Computed values

AuAg in P-6m2, (11-20) surface, 4.4 Å film | PBE | surface energy γ: 0.86 J m-2
C1 O1 Ti2 in R-3m, (11-20) facet, 6.0 Å thick film | MACE-MPA-0 (machine-learned potential) | surface energy γ: 2.67 J m-2
SnGe2SeTe2 in Cm, (010) surface, 4.2 Å film | PBEsol | surface energy γ: 0.27 J m-2
InGa in Pm-3m, (110) surface, 7.5 Å film | LDA (remark: doubtful: it includes the strain energy of another functional's geometry) | surface energy γ: 0.50 J m-2
NaNO2 in Imm2, (010) surface, 5.4 Å film | r2SCAN | surface energy γ: 0.42 J m-2
zabuyelite (Li2CO3) in C2/c, (0 0 1) facet, 5.8 Å thick film | PBEsol (remark: doubtful: it includes the strain energy of another functional's geometry) | surface energy γ: 0.33 J m-2
L10 MnGa in P4/mmm, (1 1 0) facet, 11.5 Å thick film | PBEsol (remark: doubtful: it includes the strain energy of another functional's geometry) | surface energy γ: 1.80 J m-2
δ′-NbN in P63/mmc, (10-10) facet, 7.7 Å thick film | LDA (remark: doubtful: it includes the strain energy of another functional's geometry) | surface energy γ: 2.85 J m-2
Al1 B1 Ga1 P3 in Imm2, (0 1 0) facet, 5.4 Å thick film | SevenNet-l3i5+D3(BJ) (machine-learned potential) | surface energy γ: 1.23 J m-2
rutile (TiO2), (1 0 0) facet, 6.9 Å thick film | RPBE (remark: doubtful: it includes the strain energy of another functional's geometry) | surface energy γ: 0.46 J m-2 [measured: TiO2 (rutile, P42/mnm): mean surface energy = 2.2 J/m² (anhydrous surface)]
Mg1 O6 V2 in C2/m, (1 1 0) facet, 12.7 Å thick film | PBE (remark: doubtful: it includes the strain energy of another functional's geometry) | surface energy γ: 0.53 J m-2
Pd1 Te2 in Pa-3, (0 0 1) facet, 13.3 Å thick film | PET-OMat-S (machine-learned potential) | surface energy γ: 0.22 J m-2
Ti1 W2 in Fmmm, (1 0 0) facet, 7.8 Å thick film | PET-MAD-S 1.6 (machine-learned potential) | surface energy γ: 3.44 J m-2
Au3 Li1 in Pm-3m, (1 1 1) facet, 4.6 Å thick film | SevenNet-l3i5 (machine-learned potential) | surface energy γ: 0.60 J m-2
ordered W0.4Mo0.6 in C2/m, (1 0 0) facet, 7.0 Å thick film | PET-OMat-S (machine-learned potential) | surface energy γ: 3.19 J m-2
fcc Ti, (1 1 0) facet, 12.9 Å thick film | spline MEAM (force field) | surface energy γ: 1.67 J m-2 [measured: Ti (phase not stated): mean surface energy = 1.7 J/m² (high temperature, printed temperature unit doubtful)]
ordered W0.5Mo0.5 in Cmmm, (1 0 0) facet, 7.9 Å thick film | PBEsol | surface energy γ: 4.03 J m-2
FeCoB in Ima2, (010) surface, 5.0 Å film | PBE | surface energy γ: 3.09 J m-2
Ga5PAs2Sb2 in Imm2, (100) surface, 6.3 Å film | BLYP (remark: doubtful: it includes the strain energy of another functional's geometry) | surface energy γ: 0.40 J m-2
orthorhombic tridymite (SiO2) in C2221, (1 1 0) facet, 4.4 Å thick film | PBE | surface energy γ: 0.51 J m-2 [measured: SiO2 (amorphous, fused silica): mean surface energy = 0.3 J/m² (approximate, solid-vapour)]
Al2 Ni1 Ru1 in P4/mmm, (1 1 0) facet, 8.4 Å thick film | PBEsol | surface energy γ: 2.20 J m-2
As1 In1 Pd2 in Pmn21, (1 0 0) facet, 3.5 Å thick film | r2SCAN (remark: doubtful: it includes the strain energy of another functional's geometry) | surface energy γ: 0.83 J m-2
B1 Nb1 Si1 Zr1 in R3m, (11-20) facet, 6.8 Å thick film | WC (remark: doubtful: it includes the strain energy of another functional's geometry) | surface energy γ: 2.62 J m-2
cinnabar-type CdTe in P3221, (10-10) facet, 13.3 Å thick film | WC (remark: doubtful: it includes the strain energy of another functional's geometry) | surface energy γ: 0.44 J m-2
hcp Y, (0001) facet, 8.4 Å thick film | PBE (remark: doubtful: it includes the strain energy of another functional's geometry) | surface energy γ: 0.99 J m-2
As1 Ga3 P2 in Cm, (0 1 0) facet, 17.5 Å thick film | LDA (remark: doubtful: it includes the strain energy of another functional's geometry) | surface energy γ: 0.88 J m-2
ZnSnO3 in C2/m, (001) surface, 12.0 Å film | PBE | surface energy γ: 0.58 J m-2
BN in F-43m, (110) surface, 3.8 Å film | PET-OMAD-S (machine-learned potential) | surface energy γ: 3.23 J m-2
FeB-type HfSi, (0 1 0) facet, 3.8 Å thick film | PBEsol | surface energy γ: 2.18 J m-2
ordered CdS0.5Se0.5 in P4/mmm, (1 1 0) facet, 5.5 Å thick film | r2SCAN | surface energy γ: 0.30 J m-2
T′-phase La2CuO4, (1 0 0) facet, 7.9 Å thick film | r2SCAN (remark: doubtful: it includes the strain energy of another functional's geometry) | surface energy γ: 1.12 J m-2
Nb1 O4 Y1 in P2/c, (0 0 1) facet, 13.1 Å thick film | SevenNet-0 (machine-learned potential) | surface energy γ: 0.85 J m-2